r²SCAN+rVV10//rev-vdW-DF2 gives the CHCN/W(110) adsorption system (remark: the same calculation in rev-vdW-DF2 missed its lab check) a formation energy w.r.t. CH4(g) + NH3(g) + H2(g) of 1.52 eV.
RPBE//rev-vdW-DF2 predicts that the Mo(C6H6)/Mo(321) adsorption system (remark: the same calculation in rev-vdW-DF2 missed its lab check) has a formation energy with Mo(s), CH4(g) and H2(g) as reference states of 6.51 eV.
DD-PBE0 predicts that V_OH defect (one H inside an O vacancy) in a-In-Ga-Zn-O with In:Ga:Zn = 2:1:2 (site-averaged, E_F at the CBM, relative to ½O2 and ½H2) (remark: a learned potential made the glass; not checked against measurements) has an E_f (q = +1) of 3.30 eV.
r²SCAN gives a peroxide-type STH defect (q = +2) in a-InGaZnO (In/Ga/Zn = 10/1/1) (located within a few Å of an O atom contributing to the VBM, whose bonds were originally 1.99 Å to Zn and 2.00 and 2.05 Å to In, ε_F at the CBM, relative to the defect-free host) (remark: a learned potential made the glass; not checked against measurements, and a related check on crystals missed; one site in one model; includes a lasting rearrangement of the glass; the holes would rather be in the valence band) an E_f (q = +2) of 2.40 eV.
optB88-vdW//rev-vdW-DF2 predicts that cyclo[CH2CH2CH2CHCHCH] adsorbed on Ru(10-11) (remark: the same calculation in rev-vdW-DF2 missed its lab check) has a formation energy referenced to gas-phase CH4 and H2 of 3.84 eV.
r²SCAN+rVV10//rev-vdW-DF2 gives the CH3C(CH)CH3/Ni(111) adsorption system (remark: the same calculation in rev-vdW-DF2 missed its lab check) a formation energy referenced to gas-phase CH4 and H2 of 2.97 eV.
HSE06 (relaxed in HSE06) gives F interstitial defect in a low-density amorphous InGaZnO4 network (5.53 g cm⁻³) (fluoride bridging three Zn atoms when the charge is -1, Zn–F bonds 1.96 Å, 2.09 Å and 2.18 Å long, E_F at the conduction band bottom, F chemical potential taken from ½F2) (remark: a learned potential made the glass; not checked against measurements; one site in one model; includes a lasting rearrangement of the glass) an E_f (q = -1) of -3.67 eV.
r²SCAN+rVV10//rev-vdW-DF2 predicts that CH2N adsorbed on Si-terminated NbSi2(10-12) (remark: the same calculation in rev-vdW-DF2 missed its lab check; the surface itself rearranges) has a formation energy w.r.t. CH4(g) + NH3(g) + H2(g) of 0.75 eV.
HISS gives a peroxide-type STH defect (q = +2) in a-InGaZnO (In/Ga/Zn = 4/1/1) (on atoms within a few Å of an O site at the top of the valence band, originally bonded to Zn at 2.01 Å, Zn at 2.02 Å, In at 2.13 Å, In at 2.27 Å, Fermi level at the conduction band minimum, against the perfect film) (remark: a learned potential made the glass; not checked against measurements, and a related check on crystals missed; one site in one model) an E_f (q = +2) of 2.93 eV.
r²SCAN+rVV10//rev-vdW-DF2 gives COOH/Al3Sc(111) with mixed Al/Sc termination (remark: the same calculation in rev-vdW-DF2 missed its lab check) a formation energy w.r.t. H2O(g) + CH4(g) + H2(g) of 1.34 eV.
HISS gives Cl on O's site in amorphous In-Ga-Zn oxide (In:Ga:Zn = 1:3:2) (at an O site originally bonded to Ga at 1.82 Å, Zn at 1.99 Å, Zn at 2.00 Å, Zn at 2.02 Å, Fermi level at the conduction band minimum, against ½Cl2 and ½O2) (remark: a learned potential made the glass; not checked against measurements; one site in one model; includes a lasting rearrangement of the glass) an E_f (q = -1) of 3.06 eV.
r²SCAN+rVV10//rev-vdW-DF2 predicts that TaI2 adsorbed on the Al-terminated Al3Ta(110) surface (remark: the same calculation in rev-vdW-DF2 missed its lab check) has a formation energy with Ta(s), HI(g) and H2(g) as reference states of -2.59 eV.
HISS gives Cl on O's site in amorphous In-Ga-Zn oxide (In:Ga:Zn = 1:1:4) (at an O site originally bonded to Ga at 1.85 Å, Ga at 1.85 Å, Zn at 1.92 Å, Fermi level at the conduction band minimum, against ½Cl2 and ½O2) (remark: a learned potential made the glass; not checked against measurements; one site in one model) an E_f (q = +1) of 2.88 eV.
HISS gives one added water molecule (whole or as two hydroxyls) in amorphous In-Ga-Zn oxide (In:Ga:Zn = 1:3:6) (at a site beside a void where it rests at charge 0 as two hydroxyls, with O bonded to Ga at 1.94 Å, Zn at 1.97 Å, Zn at 2.25 Å, and O bonded to Zn at 1.95 Å, Zn at 1.97 Å, Fermi level at the conduction band minimum, against water vapour) (remark: a learned potential made the glass; not checked against measurements, and a related check on crystals missed; without dispersion; one site in one model) an E_f (q = 0) of -0.65 eV.
HISS predicts that V_O near the Si4O5N2/Si(001) interface (4.7 Å into the amorphous Si4O5N2 from interface 1, site bonded to 2 Si, E_F at the VBM of Si, vs. O2 molecules) (remark: one site in one model; the defect moves or rebonds away from this site; probably a metastable form; not converged with the cell's size; not checked against measurements) has an E_f (q = +2) of 6.29 eV.
RPBE//rev-vdW-DF2 gives adsorbed CH on Rh(111) with preadsorbed C at 4.0 atoms/nm² (slab area 1.01 × 10⁻¹⁴ cm² per cell) (remark: the same calculation in rev-vdW-DF2 missed its lab check on clean surfaces) a formation energy referenced to gas-phase CH4 and H2 of 1.27 eV and a change in adsorption energy relative to the clean surface (positive = weaker binding) of 0.25 eV.
RPBE//rev-vdW-DF2 gives CH3N on Al-terminated θ-CuAl2(001) (remark: the same calculation in rev-vdW-DF2 missed its lab check) a formation energy w.r.t. CH4(g) + NH3(g) + H2(g) of 0.27 eV.
HSE predicts that N on O's site in amorphous In-Ga-Zn oxide (In:Ga:Zn = 5:1:6) (at an O site originally bonded to Zn at 1.94 Å, Zn at 1.97 Å, Zn at 2.03 Å, In at 2.10 Å, Fermi level at the conduction band minimum, against ½N2 and ½O2) (remark: a learned potential made the glass; not checked against measurements, and a related check on crystals missed; one site in one model) has an E_f (q = +1) of 5.35 eV and an E_f (q = -1) of 4.54 eV.
HSE predicts that N2 as a molecular interstitial in an amorphous oxide with cation composition In:Zn = 1:2 (averaged over sites adjacent to voids, E_F at the CBM, relative to N2 gas) (remark: a learned potential made the glass; not checked against measurements; without dispersion) has an E_f (q = 0) of 1.70 eV.
rev-vdW-DF2 gives atomic H adsorbed on Si-terminated CoSi2(111) precovered with 1.3 Co(Cp) per nm² (slab area 1.49 × 10⁻¹⁴ cm² per cell) (remark: this method missed its lab check on clean surfaces) a formation energy w.r.t. H2 gas of -0.29 eV.
r²SCAN gives an interstitial O2 molecule in amorphous In2O3 (at a site beside a void where it rests at charge 0 as a triplet O2 molecule, with O bonded to no metal, and O bonded to In at 2.62 Å, Fermi level at the conduction band minimum, against O2 gas) (remark: a learned potential made the glass; not checked against measurements, and a related check on crystals missed; without dispersion; one site in one model; in a larger cell the conduction band may take its electrons) an E_f (q = -1) of 0.99 eV.
r²SCAN+rVV10//rev-vdW-DF2 gives CH3NCH adsorbed on Si-terminated ZrSi2(021) (axes c < a < b) (remark: the same calculation in rev-vdW-DF2 missed its lab check) a formation energy w.r.t. CH4(g) + NH3(g) + H2(g) of 1.88 eV.
HSE predicts that interstitial H near the interface of amorphous SiO2 on amorphous InGaZnO4 (model 2) (1.5 Å into the amorphous SiO2 from interface 1, bonded to 1 O at charge +1, bonded to 1 O at charge -1, Fermi level at the VBM of amorphous InGaZnO4, against H2 molecules) (remark: one site in one model; the H stays a proton, with its electrons on the stack's own atoms; not checked against measurements) has an E_f (q = 0) of 0.92 eV.
r²SCAN+rVV10//rev-vdW-DF2 gives CH3N(CH3)CH2CH2NCH3/NiSi(111) with mixed Ni/Si termination (remark: the same calculation in rev-vdW-DF2 missed its lab check) a formation energy w.r.t. CH4(g) + NH3(g) + H2(g) of 3.49 eV.
HSE06 (relaxed in HSE06) gives an interstitial O2 molecule in amorphous In-Ga oxide (In:Ga = 1:1) (at a site beside a void where it rests at charge 0 as a triplet O2 molecule, with O bonded to no metal, and O bonded to no metal, Fermi level at the conduction band minimum, against O2 gas) (remark: a learned potential made the glass; not checked against measurements, and a related check on crystals missed; without dispersion; one site in one model) an E_f (q = 0) of 0.80 eV, an E_f (q = -1) of 0.26 eV and an E_f (q = -2) of -0.17 eV.
optB88-vdW//rev-vdW-DF2 gives Ni(CH3CH(CH2)NCHCHNCH(CH3)CH3)(iPr-dad) adsorbed on Ni-terminated δ-Ni2Si(100) (axes b < a < c) (iPr-dad: 1,4-diisopropyl-1,4-diazabutadiene) (remark: the same calculation in rev-vdW-DF2 missed its lab check) a reaction energy to form it from solid nickel and gaseous CH4, NH3 and H2 of 12.51 eV.
RPBE//rev-vdW-DF2 gives NH/Ti5Si3(0001) with mixed Si/Ti termination (remark: the same calculation in rev-vdW-DF2 missed its lab check; its magnetic state may differ from rev-vdW-DF2's; the program warned about an electronic state) a formation energy referenced to gas-phase NH3 and H2 of -1.42 eV.
HSE gives substitutional F on the O site in amorphous In-Ga-O (In:Ga = 1:2) (O site with Ga–O = 1.83 Å and In–O = 2.06, 2.15 Å before defect formation, E_F = E_CBM, chemical potentials from ½F2 and ½O2) (remark: a learned potential made the glass; not checked against measurements; one site in one model) an E_f (q = +1) of -0.13 eV and an E_f (q = -1) of -0.08 eV.
HSE predicts that V_O near the SiO2/4H-SiC(11-20) interface (4.4 Å into the amorphous SiO2 from interface 1, at a site bonded to 2 Si, Fermi level at the VBM of 4H-SiC, against O2 molecules) (remark: one site in one model; not checked against measurements) has an E_f (q = 0) of 4.58 eV.
HISS gives substitutional N at the O site in a-InGaZnO with In:Ga:Zn = 2:3:1 (parent site O, CN = 4: Ga 1.98 Å, In 2.14 Å, In 2.20 Å, In 2.28 Å, Fermi level: CBM, references: ½N2, ½O2) (remark: a learned potential made the glass; not checked against measurements, and a related check on crystals missed; a single hole may be bound too weakly; one site in one model) an E_f (q = 0) of 5.21 eV.
HSE gives substitutional N at the O site in a-InGaZnO with In:Ga:Zn = 3:1:1 (host O site with Ga/Zn/In/In neighbours originally at 1.86/2.06/2.34/2.48 Å, E_F at CB minimum, w.r.t. ½N2 and ½O2) (remark: a learned potential made the glass; not checked against measurements, and a related check on crystals missed; one site in one model) an E_f (q = +1) of 4.68 eV and an E_f (q = -1) of 4.09 eV.
rev-vdW-DF2 predicts that Ti(CH3CH(CH2)O)(CH3CH(CH3)O) adsorbed on Si/Ti-terminated C54-TiSi2(131) (axes a < b < c) (remark: this method missed its lab check) has a reaction energy to form it from solid titanium and gaseous CH4, H2O and H2 of -0.46 eV.